rev-vdW-DF2 predicts that AlH2(Me-amd) adsorbed on Al/Ru-terminated RuAl(110) (Me-amd: N,N'-dimethylacetamidinate) has an adsorbate C–C bond length of 1.50 angstrom and an adsorbate Al–H bond length of 1.97 angstrom.
rev-vdW-DF2 predicts that breakdown of SiH(CH3)3* into SiH(CH3)2* and CH3* on an Mo(110) surface carrying a preadsorbed Si layer of 10.7 atoms per nm² (surface cell area 1.12 nm²) (remark: this method missed its lab check on clean surfaces' barriers; the clean surface's value is doubtful; it binds differently on the clean surface) has a TS energy shift, covered minus clean surface, gas-referenced of 0.52 eV.
rev-vdW-DF2//r²SCAN+rVV10 gives the reaction Ge-H* + SiCl4 → Ge-Cl* + SiHCl3 (ligand's swap with surface hydrogen) on 2×1-reconstructed Ge(100) with each dimer atom terminated by one H (1.28 nm² surface cell) (remark: not checked against measurements) an activation barrier relative to the adsorbed state of 1.31 eV, an apparent activation energy (TS relative to the separated reactants) of 1.02 eV, a reverse activation energy from the adsorbed products of 1.30 eV and an overall kinetic barrier for reaction and desorption (largest cumulative climb between any state and a later one) of 1.31 eV.
r²SCAN+rVV10 predicts that a surface Si atom (bonded to 3 N, and to F of the adsorbate; 0.2 Å below the adsorbate-free surface's top heavy atom; one of 3 alike) beside reacted ClF3 (split into Cl (on N) and 3 × F (on Si)) on clean β-Si3N4(0001) surface (θ = 0.67 nm⁻²) (remark: the surface is metastable, as it has a lower form; other products may be lower) has a Si-N bond length (min) of 1.68 angstrom, a longest Si-N bond distance of 1.77 angstrom and a silicon–fluorine bond distance to the adsorbate of 1.57 angstrom.
PBE0-D3(BJ)//ωB97X-D3(BJ) gives the gas-phase ligand exchange Ru(Me-amd)2(CO)2 + SiH(CH3)3 → RuH(Me-amd)(CO)2 + Si(CH3)3(N(C(CH3)(NCH3))(CH3)) (Me-amd: N,N'-dimethylacetamidinate) (remark: not checked against measurements; part of the path wasn't followed, so the barrier may be higher) an enthalpy barrier at 298 K with respect to the free reactants on the singlet potential energy surface of 80.4 kJ mol⁻¹.
r²SCAN+rVV10 gives a gain peak (mostly the scissor of NH2 bonded to Ga) in the infrared difference spectrum (after less before, reacting groups only, field normal to the surface, 20 cm-1 line width) of the step N-H* + HfCl4 → N-HfCl3* + HCl on (10-10) surface of GaN with one NH2 group bonded to each outermost gallium and one hydrogen atom to each outermost nitrogen (cell area 1.0 nm²) (remark: not checked against measurements; the product may have lower forms) a gain in integrated IR intensity per cell, taken as that of one line of matching height of 3.8 km/mol.
ωB97M-V//ωB97X-D3(BJ) predicts that an intermediate in the gas-phase formation of Ti(CH3)I3 and Ga(CH3)2I from TiI4 and Ga(CH3)3 via ligand exchange (total spin 0, having both the existing and the new bonds) (remark: not checked against measurements) has a relative enthalpy ΔH at 298 K (isolated reactants taken as zero) of 4.6 kJ mol⁻¹.
DD-r²SCAN + one-dimensional multiphonon theory with HSE06 coupling gives N on C's site in C in Fd-3m (net spin 1 μB at charge 0 and 0 μB at charge -1) (remark: from an extrapolated curve; such values missed their lab check badly, and real capture can be far faster) a σn(T = 300 K) for direct multiphonon capture of an electron at a defect of charge 0 of 2.1e-16 cm².
r²SCAN+rVV10 predicts that monoclinic (P21/c) Hf0.75Zr0.25O2 with Gd on 6.25% of the cation sites and compensating vacancies on 1.56% of the O sites (stress-free, one quasi-random Hf23Zr7Gd2O63 cell) (remark: not checked against measurements) has an ε∞ (mean) of 4.58.
HISS predicts that an N vacancy near the interface of Si3N4 on the polar faces of GaN (3.9 Å into the GaN from interface 1, the Ga face, (0001), of GaN against Si3N4) (remark: one site in one model; the same calculation in HSE06 missed its lab check) has an energy of the +3/+1 transition level relative to the valence-band edge of GaN of 0.87 eV, an energy of the +1/0 transition level relative to the valence-band edge of GaN of 3.34 eV and an energy of the 0/-1 transition level relative to the valence-band edge of GaN of 3.64 eV.
harmonic transition-state theory on RPBE//rev-vdW-DF2 predicts that SiHCl3(ads) → SiCl3(ads) + H(ads) on NbSi2(10-12) (Si termination, Br precoverage 6.5 nm⁻²) (surface cell area 1.53 nm²) (remark: the surface itself rearranges; the barrier may be too high, as the path starts above the reactants' lowest state; the layer rearranges into a higher form than its reference, and a lower one may exist; may be too fast, as any rise to the separated fragments isn't counted; the reactant is unbound in this method, so this means little) has a log₁₀ of the forward rate constant kf (s⁻¹) at 200 °C of -13.1, a log₁₀ of the forward rate constant kf (s⁻¹) at 300 °C of -8.8 and a log₁₀ of the forward rate constant kf (s⁻¹) at 400 °C of -5.8.
r²SCAN gives an O atom (bonded to 1 In and 2 Zn; 2.97 Å from the defect) at interstitial H (charge -1; as H on metal; nearest metals Zn at 1.6 Å, Zn at 1.7 Å, Zn at 2.8 Å, Zn at 3.1 Å and Zn at 3.2 Å) in amorphous In-Zn oxide (In:Zn = 1:3) (remark: not checked against measurements; a learned potential made the glass; usually not the lowest form at this charge; includes a lasting rearrangement of the glass; without the cell's charged background, about 0.2 eV higher per unit of positive charge; with the core hole its sign may differ) an initial-state O 1s core-level binding energy shift relative to the O average in the defect-free film of 0.13 eV and an O 1s BE shift (initial state only, same atom, defective minus pristine) of 0.37 eV.
HISS predicts that As on Ga's site with added H near the interface of Al2O3 on As-terminated In0.5Ga0.5As(001) (2.3 Å into the In0.5Ga0.5As from interface 1, the upper As-terminated (001) face of In0.5Ga0.5As against Al2O3) (remark: one site in one model; not checked against measurements) has a H binding energy at fixed charge state q = +1 (free-atom reference, positive = bound) of 2.57 eV, a H binding energy at fixed charge state q = 0 (free-atom reference, positive = bound) of 1.81 eV, a H binding energy at fixed charge state q = -1 (free-atom reference, positive = bound) of 2.65 eV, a binding energy of H in the p-type limit (EF at the In0.5Ga0.5As VBM, free-atom reference, positive if bound) of 2.42 eV, a binding energy relative to an isolated H atom with the Fermi level at midgap of In0.5Ga0.5As (positive = bound) of 2.57 eV and a H binding energy relative to the gas-phase atom (positive when bound, electron chemical potential at the In0.5Ga0.5As CBM) of 2.16 eV.
r²SCAN with semicore states gives a Ga atom (bonded to 4 O at 1.82 to 1.89 Å) in amorphous ternary oxide containing indium and gallium in a mole ratio of 1 to 2 (non-defective cell, melt-quench realization 6) (remark: such values missed their lab check; a learned potential made the glass) a C_Q(⁷¹Ga) of 25.6 MHz.
r²SCAN+rVV10 predicts that the band of the up-and-down vibration of H bonded to three Ru (the higher in wavenumber of 2 such; 3 modes per cell) at the reacting site after the step SiH2* → SiH* + H* (earlier: SiH4 dissociates at its bond to H, then the fragment gives H to the face) on uncovered (0001) face of ruthenium (cell area 1.0 nm²) (remark: such values missed their lab check in r2SCAN+rVV10; one H had left the Si atom beforehand, which the equation doesn't show; the product may have lower forms) has a position of the band's lowest-lying mode in the harmonic approximation of 1203 cm⁻¹ and a max. harmonic freq. in the band of 1225 cm⁻¹.
r²SCAN+rVV10 gives the Ir(111)/wz-Al0.86B0.14N(0001)/Ir(111) heterostructure under short-circuit conditions (8-cation-layer monodomain film, zigzag-chain ordering of the minority cation, abrupt interfaces, face-centered cubic iridium strained to match) (remark: not checked against measurements) a principal strain ε_min of the electrode constrained to the film lattice (negative if compressive) of -1.8 % and a maximum principal strain of the electrode matched to the film (tensile positive) of -1.5 %.
r²SCAN-D4//ωB97X-D3(BJ) gives the reaction of Sc(NH2)Cl2 with NH3 to form Sc(NH2)2Cl and HCl in the gas phase (remark: the same calculation in ωB97M-V missed its lab check on transition metals' reaction enthalpies) a reaction enthalpy ΔHr (298 K) of 110.3 kJ mol⁻¹.
rev-vdW-DF2 predicts that Al(CH3)2Cl on aluminum-terminated γ-TiAl(110) with a pre-existing iodine coverage of 6.6 atoms per nm² (surface cell area 1.37 nm²) (remark: this method missed its lab check on clean surfaces; the surface itself rearranges; the layer rearranges into a higher form than its reference, and a lower one may exist; an adsorbed state may be short-lived; may include a further rebuilding of the surface; it binds differently on the clean surface) has a change in adsorption energy relative to the clean surface (positive = weaker binding) of 0.43 eV.
HSE06 predicts that Pb on Cd's site in zinc-blende CdS in F-43m has a distance between Pb and its nearest neighbor S in the +2 charge state of 2.52 angstrom, a distance of the Pb atom from the lattice site, charge +2 of 0.01 angstrom, a distance between Pb and its nearest neighbor S in the +1 charge state of 2.64 angstrom and a distance of the Pb atom from the lattice site, charge +1 of 0.02 angstrom.
r²SCAN ΔSCF on r²SCAN+rVV10 geometries gives a surface Al atom (bonded to 3 N, and to N of the adsorbate; 1.6 Å below the adsorbate-free surface's top heavy atom; one of 2 alike) beside intact adsorbed Hf(NMe2)4 on F/AlN(0001) at θ = 0.75 F per surface Al (θ = 1.00 nm⁻²) (remark: its lab check passed, but had no case like this; the slab has an unscreened polarization field; partly dissociated, with a bond stretched by over 18%; a bond of the surface opens) a final-state contribution to the Al 2p3/2 core-level shift relative to the substrate peak of 0.00 eV.
HSE06 on r²SCAN geometries gives a Ga atom (bonded to 4 O; 1.93 Å from the defect) at an O vacancy (charge +2; the missing O was bonded to 1 In and 2 Ga; nearest metals Ga at 1.9 Å, In at 2.0 Å, Ga at 2.2 Å, In at 2.9 Å and Ga at 3.6 Å) in amorphous oxide with a metal composition of In:Ga:Zn = 2:3:1 (remark: such values missed their lab check; a learned potential made the glass; includes a lasting rearrangement of the glass) a C_Q(⁷¹Ga) of -13.7 MHz.
HSE06 gives P_{O} in ZnO (overall spin moment 1 μB when the defect charge is +6, 0 μB when it is +5) (remark: it has rearranged away from the named sites; the same atoms are lower as another defect; an unsure charge correction; such energies were too low in their lab check) a vertical photoluminescence energy for electron capture at charge +6 of 1.50 eV and an optical ionization energy (vertical) for hole detrapping from charge +6 of 1.04 eV.
harmonic transition-state theory on RPBE//rev-vdW-DF2 predicts that the decomposition of MoCl5* to MoCl4* + Cl* over silicon-terminated tetragonal MoSi2(112) with preadsorbed molybdenum (19.4 atoms/nm²) (surface cell area 1.24 nm²) (remark: an adsorbed state may be short-lived; it may split as it lands; the surface itself rearranges; the layer rearranges into a lower form than its reference; the saddle has no imaginary mode on a rigid slab; further bonds break past the saddle) has a log10(k_rev/s⁻¹) at 300 °C, per site at unit coverages of -7.0.
r²SCAN+rVV10 predicts that HNMe2 adsorbed on α-cristobalite SiO2(101) with 4.9 OCH3 per nm² (coverage 0.61 × 10¹⁴ cm⁻², molecular state) (remark: distant slab atoms move, so it may depend on the cell's size) has a Bader charge on the adsorbate (net, positive for electron loss) of 0.01 e and a ΔE_vac on adsorption of 0.14 eV.